DFT results

[r2SCAN meta-GGA] (221) twin grain boundary in monoclinic HfO2: radius of the largest sphere that contains no nucleus = 2.18 angstrom
[r2SCAN meta-GGA] asymmetric 21.8° grain boundary (1 -5 3)/(1 -17 5) (Σ21) in fcc Ir: largest Voronoi-vertex distance to the nearest nucleus = 2.25 angstrom
[r2SCAN meta-GGA] Σ55 (756)[11-2] symmetric tilt grain boundary in fcc Cu: radius of the largest sphere that contains no nucleus = 2.10 angstrom
[r2SCAN meta-GGA] Σ9 (221)[1-10] symmetric tilt grain boundary in fluorite CoSi2 (remark: may include another fault beside the boundary; a lower structure may exist): radius of the largest sphere that contains no nucleus = 2.41 angstrom
[r2SCAN meta-GGA] the Σ5 (430)/(100)[001] asymmetric tilt grain boundary in bcc Mo: radius of the largest sphere that contains no nucleus = 2.14 angstrom
[r2SCAN meta-GGA] Al-rich anti-phase boundary on the (1 0 0) plane with translation vector 1/2[1 -1 1] in RhAl (CsCl structure): largest Voronoi-vertex distance to the nearest nucleus = 1.72 angstrom
[r2SCAN meta-GGA] asymmetric 65° grain boundary (5 -2 11)/(-6 -1 9) in D022 Al3Ti (remark: without spin, though a magnetic state lies lower): largest Voronoi-vertex distance to the nearest nucleus = 2.13 angstrom
[r2SCAN meta-GGA] (43-73) twin grain boundary in WC-structure TaN: radius of the largest sphere that contains no nucleus = 2.07 angstrom
[r2SCAN meta-GGA] the asymmetric 67° grain boundary (0 1 -3)/(-3 -2 3) in D023 Al3Zr: largest Voronoi-vertex distance to the nearest nucleus = 2.35 angstrom
[r2SCAN meta-GGA] Σ19 (532)[-111] symmetric tilt grain boundary in CsCl-type NiAl (remark: may depend on the cell's size): radius of the largest sphere that contains no nucleus = 1.94 angstrom
[r2SCAN meta-GGA] the Σ37 (743)[-111] symmetric tilt grain boundary in bcc W (remark: may depend on the cell's size): radius of the largest sphere that contains no nucleus = 2.07 angstrom
[r2SCAN meta-GGA] Σ5 (210)[001] symmetric tilt grain boundary in rock-salt TaC: radius of the largest sphere that contains no nucleus = 2.49 angstrom
[r2SCAN meta-GGA] Al-rich antiphase boundary on (1 1 1) with displacement vector 1/2[1 0 0] in fluorite PtAl2: largest Voronoi-vertex distance to the nearest nucleus = 2.56 angstrom
[r2SCAN meta-GGA] Σ9 (111)/(-1-15)[1-10] asymmetric tilt grain boundary in rock-salt TiC: radius of the largest sphere that contains no nucleus = 2.06 angstrom
[r2SCAN meta-GGA] Σ41 (338)[1-10] symmetric tilt grain boundary in bcc Nb (remark: may depend on the cell's size): radius of the largest sphere that contains no nucleus = 2.15 angstrom
[r2SCAN meta-GGA] Σ13 [001] STGB with a (320) boundary plane in FCC Rh: radius of the largest sphere that contains no nucleus = 2.16 angstrom
[r2SCAN meta-GGA] the Σ41 (443)[1-10] symmetric tilt grain boundary in fcc Al: radius of the largest sphere that contains no nucleus = 2.31 angstrom
[r2SCAN meta-GGA] (42-61) twin boundary in hcp Ru: radius of the largest sphere that contains no nucleus = 2.07 angstrom
[r2SCAN meta-GGA] Σ81 (778)[1-10] symmetric tilt grain boundary in bcc Ta (remark: a lower structure may exist; may depend on the cell's size): radius of the largest sphere that contains no nucleus = 2.15 angstrom
[r2SCAN meta-GGA] Σ3 (110) twist grain boundary in CsCl-type IrAl: radius of the largest sphere that contains no nucleus = 1.90 angstrom
[r2SCAN meta-GGA] FCC Au symmetric tilt grain boundary (Σ33, rotation axis [1-10], GB plane (441)): radius of the largest sphere that contains no nucleus = 2.25 angstrom
[r2SCAN meta-GGA] (10-12)[1-210] symmetric tilt grain boundary in AlB2-type TiB2: radius of the largest sphere that contains no nucleus = 1.84 angstrom
[r2SCAN meta-GGA] the Σ25 (710)[001] symmetric tilt grain boundary in bcc Fe (remark: r2SCAN probably overstates its magnetism): radius of the largest sphere that contains no nucleus = 2.14 angstrom
[r2SCAN meta-GGA] the (110) twin boundary in C54 TiSi2, with a the shortest axis and c the longest (remark: a lower structure may exist): radius of the largest sphere that contains no nucleus = 2.33 angstrom
[r2SCAN meta-GGA] the asymmetric 60° grain boundary (-9 3 4)/(-5 -1 20) in C11b MoSi2 (remark: a lower structure may exist): largest Voronoi-vertex distance to the nearest nucleus = 2.07 angstrom
[r2SCAN meta-GGA] Σ29 (423)[11-2] symmetric tilt grain boundary in rock-salt MgO: radius of the largest sphere that contains no nucleus = 2.10 angstrom
[r2SCAN meta-GGA] Σ3 (110) twist grain boundary in diamond-cubic Ge: radius of the largest sphere that contains no nucleus = 2.79 angstrom
[r2SCAN meta-GGA] asymmetric 43.2° grain boundary (5 -8 4)/(-10 -2 1) (Σ35) in fluorite AuAl2: largest Voronoi-vertex distance to the nearest nucleus = 2.63 angstrom
[r2SCAN meta-GGA] Σ3 (111)[1-10] symmetric tilt grain boundary in diamond-cubic Si: radius of the largest sphere that contains no nucleus = 2.52 angstrom
[r2SCAN meta-GGA] the Σ3 (111)[1-10] symmetric tilt grain boundary in rock-salt ZrN: radius of the largest sphere that contains no nucleus = 1.99 angstrom
[r2SCAN meta-GGA] [1-210](10-14) STGB of hcp Re: radius of the largest sphere that contains no nucleus = 2.10 angstrom
[r2SCAN meta-GGA] (22-41) twin grain boundary in WC-structure MoP: radius of the largest sphere that contains no nucleus = 2.32 angstrom